{"formula": "orthorhombic ScRuIn", "sg": "Cmcm", "xc": "DFT-r2SCAN", "unscreened free-carrier plasma energy ħω_p [eV]": 1.89, "minimum unscreened plasma energy over polarizations [eV]": 1.62, "lowest plasmon energy [eV]": 13.11, "opaque-surface solar absorptance α_sol [%]": 46, "VLT (10 nm film) [%]": 19, "width of the photon-energy range with hyperbolic dispersion [eV]": 0.00}